{"formula": "benzene adsorbed on amorphous SiO2 with 4.1 F per nm²", "case": "coverage 0.69 per nm², intact", "xc": "rev-vdW-DF2//r2SCAN+rVV10", "remark": "not checked against measurements; one small patch, and a learned potential made the glass; the surface is metastable, as it has a lower form", "electronic adsorption energy ΔE_ads, exothermic negative [eV]": -0.45}